## Ag5 Ni3 (P2/m, no. 10)
DFT (r2SCAN) results
volume: 15 Å³ per atom

## Cs2CeI6 (Fm-3m)
PET-OMat-S (machine-learned potential) results
volume: 51 Å³ per atom

## Re1 Se7 Te1 W3 (P3m1, no. 156)
optB88-vdW results
volume: 22 Å³ per atom

## Ga1 In1 Li2 S4 (I4̄2m, no. 121)
PET-MAD-S 1.6+D3(BJ) (machine-learned potential) results
volume: 21 Å³ per atom

## gamma-MoC (P-6m2), +2% uniaxial strain along [1-100]
DFT (PBEsol) results
volume: 10 Å³ per atom

## delta-potassium hexafluoroaluminate, -1% biaxial strain in the (001) plane
DFT (r2SCAN) results
volume: 15 Å³ per atom

## Lu3Sc3P2As3Sb (Cm)
PET-MAD-S 1.6 (machine-learned potential) results
volume: 22 Å³ per atom

## Au1 O2 Pt1 (P2/m, no. 10)
DFT (r2SCAN) results
volume: 14 Å³ per atom

## LaRh2O6 (P-31m), -1.2% biaxial strain in the (10-10) plane
DFT (PBEsol) results
volume: 13 Å³ per atom

## Ag1 Ti2 (I4/mmm, no. 139), +1.5% uniaxial strain along [100]
SevenNet-l3i5 (machine-learned potential) results
volume: 17 Å³ per atom

## EuAg2GeSi (I4mm)
DFT (r2SCAN) results
volume: 20 Å³ per atom

## Al1 Co2 Ti1 (P4/mmm, no. 123)
hybrid DFT (HSE06) results
volume: 12 Å³ per atom